AgGeSiP<sub>3</sub> [Cm, #8], (010) facet, 7.5 Å thick
functional: HSE
valence band maximum below the vacuum level: 5.7 eV

SrAgCrTe3 [P21/m], (010) surface, 8.4 Å film
functional: r²SCAN
valence band maximum below the vacuum level: 4.7 eV

Ga<sub>2</sub>SeS [Pmn2<sub>1</sub>, #31], 2D form, 2L
functional: rVV10
valence band maximum below the vacuum level: 5.8 eV

NiRb<sub>2</sub>H<sub>4</sub> [I4/mmm, #139], (100) facet, 11.7 Å thick
functional: GAM
valence band maximum below the vacuum level: 3.2 eV

Zr<sub>2</sub>HfSiC<sub>4</sub> [P3m1, #156], (11-20) facet, 8.6 Å thick
functional: HSE
valence band maximum below the vacuum level: 3.6 eV

LiPoO<sub>2</sub>Br [P2<sub>1</sub>/m, #11], (010) facet, 8.2 Å thick
functional: mBEEF
valence band maximum below the vacuum level: 7.0 eV

Zn<sub>3</sub>BeSe<sub>4</sub> [R3m, #160], (11-20) facet, 3.9 Å thick
functional: HISS
valence band maximum below the vacuum level: 6.9 eV

HfSHBr [R3m], sheet, 1 layer
functional: DFT-LDA
remark: doubtful
valence band maximum below the vacuum level: 6.8 eV

CaSrNCl [R3m, #160], (11-20) facet, 7.5 Å thick
functional: HSE
valence band maximum below the vacuum level: 3.1 eV

HgCd<sub>3</sub>Te<sub>4</sub> [P3m1, #156], (11-20) facet, 4.6 Å thick
functional: r²SCAN
valence band maximum below the vacuum level: 5.7 eV

Ca<sub>2</sub>NF [Fd-3m, #227], (001) facet, 12.3 Å thick
functional: DFT-LDA
valence band maximum below the vacuum level: 3.3 eV

CdCN2 [R-3m], (11-20) surface, 5.3 Å film
functional: r²SCAN
valence band maximum below the vacuum level: 5.1 eV

PbCsCl<sub>2</sub>Br [P4/mbm, #127], (100) facet, 7.7 Å thick
functional: r2SCAN+D3(BJ)
valence band maximum below the vacuum level: 6.3 eV

K2CuIrH6 [P-3m1], (11-20) surface, 11.3 Å film
functional: GGA-PBEsol
valence band maximum below the vacuum level: 3.4 eV

CdPb<sub>2</sub>Se<sub>2</sub>Te [Immm, #71], (010) facet, 9.1 Å thick
functional: MS-B86bl
valence band maximum below the vacuum level: 4.2 eV

CaKAs [P4/nmm, #129], (100) facet, 5.1 Å thick
functional: HSE03
valence band maximum below the vacuum level: 2.7 eV